Simulation summary

Q: What does r2SCAN+rVV10 give for Ru(0001) on SiC(110) (zinc blende type) (remark: this method failed its lab check)?
A: The W_sep is 4.00 J m-2, the interfacial work of adhesion (bounded above by 2γ of the metal) is 4.00 J m-2 and the contact angle is 76 degrees.